r2SCAN+SOC predicts that YTlSnI6 (P312) has a formation energy from the elements of -1.20 eV atom⁻¹.
HSE06 gives TlSe-type InGaTe2 a formation energy from the elements of -0.37 eV atom⁻¹.
optB86b-vdW gives Rb2ZrCl2I4 (C2/m, No. 12) (remark: doubtful: it includes the strain energy of another functional's geometry) a formation energy from the elements of -1.77 eV atom⁻¹.
GAM predicts that AgIn2NiBiSb (C2, No. 5) has a formation energy from the elements of 0.05 eV atom⁻¹.
RPA@r2SCAN predicts that KRhS2 (P-3m1, No. 164) has a formation energy from the elements of -0.96 eV atom⁻¹.
rMS-RPBEl predicts that AuPAs (P3m1) has a formation energy from the elements of 0.13 eV atom⁻¹.
r2SCAN+rVV10 gives Sc4Te3 (R-3m, No. 166) a formation energy from the elements of -1.06 eV atom⁻¹.
RPA@r2SCAN gives CuAu-type AgInS2 a formation energy from the elements of -0.60 eV atom⁻¹.
revTPSS predicts that Cd4Hg2Se4TeS (Cm, No. 8) (remark: doubtful: it includes the strain energy of another functional's geometry) has a formation energy from the elements of -0.38 eV atom⁻¹.
HSE06 predicts that Nb2W5 (R-3m, No. 166) has a formation energy from the elements of -0.06 eV atom⁻¹.
PET-OMat-S (machine-learned potential) gives AgCdInSe3 (Cm, No. 8) a formation energy from the elements of -0.48 eV atom⁻¹.
PET-OMat-S (machine-learned potential) predicts that La3Zn2Si (Cmmm, No. 65) has a formation energy from the elements of -0.42 eV atom⁻¹.
PBEsol predicts that BaGaAlS4 (P4/nbm, No. 125) has a formation energy from the elements of -1.37 eV atom⁻¹.
HSE06 gives MgHg2ZnS4 (I-42m) a formation energy from the elements of -0.75 eV atom⁻¹.
OFR2 predicts that CdZn2SeTe2 (Imm2, No. 44) (remark: doubtful: it includes the strain energy of another functional's geometry) has a formation energy from the elements of -0.55 eV atom⁻¹.
r2SCAN gives GeSi2C2Sn (P3m1, No. 156) a formation energy from the elements of 0.45 eV atom⁻¹.
RPA@r2SCAN predicts that half-Heusler TaRuSb has a formation energy from the elements of -0.43 eV atom⁻¹.
PBEsol gives T′-phase La2CuO4 a formation energy from the elements of -2.68 eV atom⁻¹.
MACE-MPA-0 (machine-learned potential) predicts that RhGa2In (I-4m2, No. 119) has a formation energy from the elements of -0.16 eV atom⁻¹.
r2SCAN gives Al5NAs4 (R3m, No. 160) a formation energy from the elements of -0.55 eV atom⁻¹.
r2SCAN predicts that BaAuSn (P63/mmc, No. 194) has a formation energy from the elements of -0.77 eV atom⁻¹.
TPSS predicts that HfPdCuIn (F-43m, No. 216) (remark: doubtful: it includes the strain energy of another functional's geometry) has a formation energy from the elements of -0.46 eV atom⁻¹.
HSE06 predicts that LaAgAs (P63/mmc) has a formation energy from the elements of -0.93 eV atom⁻¹.
PET-MAD-S 1.6 (machine-learned potential) predicts that AlSb (P42/mnm, No. 136) has a formation energy from the elements of -0.19 eV atom⁻¹. As measured, AlSb (F-43m) has a formation enthalpy of -12.034 kcal/mol (298 K).